## La3Ir7Pd2 (C2/m, #12), Ag_{Ir} (6-fold site), 1 in 21
DFT-PBEsol results
electronic DOS in a window of about ±0.4 eV centered on the Fermi energy: 0.740 states/eV per atom

## ZrNi4Cu (F-43m, #216), Pd_{Ni}, 1 in 16
hybrid DFT (HSE06) results
electronic DOS in a window of about ±0.4 eV centered on the Fermi energy: 0.400 states/eV per atom

## Co2IrPdSi2 (P-4m2, #115)
OFR2 results
electronic DOS in a window of about ±0.4 eV centered on the Fermi energy: 0.915 states/eV per atom

## PuIn3 (Pm-3m, #221), neutral In_{Pu}, 32-atom cell
DFT (LDA) results
electronic DOS in a window of about ±0.4 eV centered on the Fermi energy: 1.554 states/eV per atom
spin polarization P close to the Fermi level: 3.62 %
net spin magnetic moment per cell: 4.933 Bohr magnetons
highest spin moment of any atom: 5.213 Bohr magnetons

## GdPd2Ge2 (Fmmm)
DFT-PBEsol results
electronic DOS in a window of about ±0.4 eV centered on the Fermi energy: 0.760 states/eV per atom
spin polarization P close to the Fermi level: -32.48 %
Hill shear modulus: 39.75 GPa
modulus of elasticity (Hill average): 107.6 GPa
highest spin moment of any atom: 7.010 Bohr magnetons
ν_H: 0.354

## Ta2Nb3CN4 (P-6m2, #187), Zr_{Nb} (site 2 of 2), 1 in 12
DFT (LDA) results
electronic DOS in a window of about ±0.4 eV centered on the Fermi energy: 0.369 states/eV per atom

## Zr3RhCu2Al3 (P-62m, #189), Ga_{Al}, 11.1% Ga
DFT-PBEsol results
electronic DOS in a window of about ±0.4 eV centered on the Fermi energy: 0.777 states/eV per atom

## InSb-IV (Cmcm), Co substituting for In (site 1 of 2), 1 in 12
DFT-PBEsol results
electronic DOS in a window of about ±0.4 eV centered on the Fermi energy: 0.466 states/eV per atom

## Ca2Pd2Si (Fdd2, #43), Sc_{Ca}, 1 in 12
hybrid DFT (HSE06) results
electronic DOS in a window of about ±0.4 eV centered on the Fermi energy: 0.352 states/eV per atom

## InB4Sb5 (Cm, #8)
DFT (LDA) results
electronic DOS in a window of about ±0.4 eV centered on the Fermi energy: 0.138 states/eV per atom

## Nb4GeSe8 (P-1, #2), neutral Ge_{Nb} (site 1 of 2), 26-atom cell
DFT (r2SCAN) results
electronic DOS in a window of about ±0.4 eV centered on the Fermi energy: 0.394 states/eV per atom

## ordered Ta0.875Nb0.125C (R-3m, #166), Cl_{C} (site 1 of 4), 12.5% Cl
DFT-PBEsol results
electronic DOS in a window of about ±0.4 eV centered on the Fermi energy: 0.302 states/eV per atom

## Sr2Pt4Zn3Ga (P-4m2, #115)
DFT-PBEsol results
electronic DOS in a window of about ±0.4 eV centered on the Fermi energy: 0.334 states/eV per atom

## Ta2VN3 (P-6m2, #187)
optPBE-vdW results
electronic DOS in a window of about ±0.4 eV centered on the Fermi energy: 0.131 states/eV per atom

## MoReS3Te (Pm, #6)
rVV10 results
electronic DOS in a window of about ±0.4 eV centered on the Fermi energy: 0.620 states/eV per atom

## Mg2VO4 (Fd-3m, #227), Ga_{Mg}, 1 in 8
hybrid DFT (HSE06) results
remark: doubtful: the cell's symmetry or starting geometry may have kept it from a lower structure
electronic DOS in a window of about ±0.4 eV centered on the Fermi energy: 0.073 states/eV per atom
highest spin moment of any atom: 1.227 Bohr magnetons

## TiMo6Co (C2/m, #12), neutral Ti_{Mo} (next to 3 Co, 10 Mo and 1 Ti), 24-atom cell
r2SCAN+rVV10 results
electronic DOS in a window of about ±0.4 eV centered on the Fermi energy: 0.713 states/eV per atom
spin polarization P close to the Fermi level: 11.03 %
net spin magnetic moment per cell: 6.144 Bohr magnetons
highest spin moment of any atom: 1.847 Bohr magnetons

## Zr5S2 (P-1, #2)
HSE12s results
electronic DOS in a window of about ±0.4 eV centered on the Fermi energy: 0.541 states/eV per atom

## Y2Pd4CuGa3 (P-4m2), neutral Ga-on-Cu antisite, 40-atom cell
hybrid DFT (HSE06) results
electronic DOS in a window of about ±0.4 eV centered on the Fermi energy: 0.432 states/eV per atom

## Cu2SnTe3 (Cm, #8)
hybrid DFT (HSE06) results
electronic DOS in a window of about ±0.4 eV centered on the Fermi energy: 0.060 states/eV per atom

## ordered Hf0.5Ti0.5Si2 (Pmma, #51), neutral Vac_{Si} (site 1 of 4), 48-atom cell
DFT-PBEsol results
electronic DOS in a window of about ±0.4 eV centered on the Fermi energy: 0.260 states/eV per atom

## ordered Ba0.75Ca0.25 (C2/m, #12)
HISS results
electronic DOS in a window of about ±0.4 eV centered on the Fermi energy: 1.390 states/eV per atom

## Ti5Se4 (I4/m, #87)
OFR2 results
electronic DOS in a window of about ±0.4 eV centered on the Fermi energy: 0.782 states/eV per atom

## CaNiGe (P4/nmm, #129)
vdW-DF2 results
electronic DOS in a window of about ±0.4 eV centered on the Fermi energy: 0.834 states/eV per atom